indium niobate (space group C2/m, no. 12), missing O atom, site 4i at 0.13 0 0.99, in the growth that favours it most by r2SCAN with HSE06 band edges → defect formation energy E^f for a mid-gap Fermi level 0.54 eV